Rh8PbGe5Si2 (P1), middle pair | DFT-PBEsol (remark: doubtful: the reference from which the result counts may be unsound) | E(pair) − E(isolated defects) 0.122 eV
V$_3$Mo$_3$Al (P-1), (100) face, film thickness 10.2 Å | DFT-r2SCAN | mean NN distance 2.545 Å | geometric slab thickness excluding atomic radii 9.673 Å | separation of the closest pair of atoms 2.461 Å
WMoS$_3$Te (Pm), nanosheet, 1L | r2SCAN+D3(BJ) | hole effective mass (harmonic mean over directions) 3.424 m₀
Hf$_3$O (P6$_3$22) | SG4 | D(E) averaged from about 0.4 eV below to about 0.4 eV above E$_F$ 0.561 states/eV per atom
TaWGeSi3 (P4mm), V substituting for W, 1 in 4 | DFT-PBEsol | D(E) averaged from about 0.4 eV below to about 0.4 eV above E$_F$ 0.266 states/eV per atom
NbSe$_2$ (P6$_3$/mmc) | DFT-r2SCAN (remark: doubtful: the cell's symmetry or starting geometry may have kept it from a lower structure) | D(E) averaged from about 0.4 eV below to about 0.4 eV above E$_F$ 0.609 states/eV per atom
LiLaAg$_2$P$_2$ (P-3m1), (10-10) face, film thickness 11.1 Å | DFT-PBEsol | theoretical bandgap 0.0 eV
In$_2$CuGa (P4/mmm) | HISS (remark: doubtful: it includes the strain energy of another functional's geometry) | formation energy referenced to the Pm-3m phases of In$_3$Ga and Cu$_3$Ga 136.4 meV atom⁻¹
Ni2AuCu8, (001) film, about 11 Å thick (on the ordered crystal's own axes) | DFT-r2SCAN | D(E) averaged from about 0.2 eV below to about 0.2 eV above E$_F$ 0.442 states/eV per atom
Cd2ZnSSe2 (Pm), neutral Cd vacancy (site 1 of 4), 48-atom cell | DFT-r2SCAN | average outward breathing displacement of the defect's nearest neighbours -0.163 Å | maximum host-atom displacement Δr$_{max}$ 0.285 Å
Sc$_4$SiAsS$_2$ (P2/m), aluminum-for-silicon substitution, substitution level 1/4 | DFT-HSE06 | D(E) averaged from about 0.4 eV below to about 0.4 eV above E$_F$ 0.239 states/eV per atom
Fr$_2$PtH$_2$ (I4/mmm), cobalt-for-platinum substitution, substitution level 1/5 | DFT-r2SCAN | energy of substitution 2.7 eV
WMoS2Te2 (Pm) | DD-PBE0 | theoretical maximum gap around the Fermi energy 0.919 eV | theoretical electronic gap between occupied and empty levels 0.919 eV
CaFeSbO$_5$ (C2/c), cadmium-for-iron substitution, substitution level 1/4 | DSH | theoretical electronic gap between occupied and empty levels 1.750 eV | total spin magnetic moment of the cell 6 μ_B | maximum site-projected spin moment 4.217 μ_B
SrScIn (P4/nmm) | PET-OMAD-S (machine-learned potential) | K$_0$ 34 GPa
Mg$_3$Pd$_2$AuGa$_3$ (P-62m) | rev-vdW-DF2 (remark: doubtful) | D(E) averaged from about 0.4 eV below to about 0.4 eV above E$_F$ 0.309 states/eV per atom
CoO$_8$Cl$_2$, sulfur-for-chlorine substitution in a sheet, substitution level 1/6 | r2SCAN+rVV10 | total spin magnetic moment of the cell 10 μ_B | maximum site-projected spin moment 2.757 μ_B
Cd$_3$Hg$_2$ZnTe$_6$ (Pm), neutral cadmium on the tellurium site (site 1 of 6), 24-atom simulation cell | DFT-r2SCAN | average outward breathing displacement of the defect's nearest neighbours -0.091 Å | maximum host-atom displacement Δr$_{max}$ 1.901 Å
Fe$_4$CoAl$_2$ (R-3m) | DFT-r2SCAN | D(E) averaged from about 0.4 eV below to about 0.4 eV above E$_F$ 0.657 states/eV per atom | near-E$_F$ spin polarization -39.62 % | maximum site-projected spin moment 2.516 μ_B
W2Al (P-3m1), (11-20) surface, 8.9 Å film | r2SCAN+SOC | work function φ 4.9 eV
Hf3AlN (Cmcm), Ru substituting for Hf (15-fold site), 1 in 18 | DFT-r2SCAN | energy of substitution 1.5 eV
TaRu3 (P63/mmc), neutral Ta-on-Ru antisite, 24-atom cell | DFT-r2SCAN | average outward breathing displacement of the defect's nearest neighbours 0.044 Å | maximum host-atom displacement Δr$_{max}$ 0.204 Å
ordered CdSe$_{0.2}$Te$_{0.8}$ (Imm2) | bond-order (force field) | G$_{VRH}$ 17.20 GPa | Young's modulus E in the Hill approximation 45.07 GPa | isotropic Poisson ratio (VRH) 0.310 | longitudinal acoustic velocity (polycrystalline average) 3.267 km s⁻¹ | polycrystalline transverse sound velocity 1.713 km s⁻¹ | Θ$_D$ (elastic) 178.5 K
SrHfV$_2$O$_8$ (C2/m), sulfur-for-oxygen substitution (site 2 of 3), substitution level 1/32 | AK13 | theoretical maximum gap around the Fermi energy 3.056 eV | theoretical electronic gap between occupied and empty levels 3.056 eV